- B at the Ir(111)/β-Si3N4(0001) coincidence interface, most stable site, solute coverage 1 atom per 1.60 nm², 25:3 coincidence cell, 30° rotation, Si3N4 strained 3.2% and 3.2%: DFT-r2SCAN (remark: an idealized interface, with no sites tried inside the Si3N4) nearest N neighbour distance from the B solute 1.34 angstrom, net Bader charge of the B solute 1.26 e, Voronoi volume of the B solute 11.8 Å3
- B at the coincidence interface of Rh(111) with N-terminated wurtzite AlN(000-1), most stable site, one solute atom per 0.75 nm², matched at 4:3 surface cells, rotated by 30°, AlN strained by -0.1% and -0.1%: DFT-r2SCAN (remark: an idealized interface, with no sites tried inside the AlN) nearest N neighbour distance from the B solute 1.41 angstrom, nearest Rh neighbour distance from the B solute 1.94 angstrom, net Bader charge of the B solute 1.13 e, Voronoi volume of the B solute 9.0 Å3
- tetragonal-phase MoSi2(110) / TiN(111) (N-terminated) coincidence interface containing interstitial B, most stable site, solute coverage 1 atom per 0.71 nm², 4:9 coincidence cell, 0.1° rotation, TiN strained 0.9% and 0.6%: DFT-r2SCAN (remark: an idealized interface, with no sites tried inside the TiN) nearest N neighbour distance from the B solute 1.42 angstrom, net Bader charge of the B solute 0.37 e, Voronoi volume of the B solute 11.9 Å3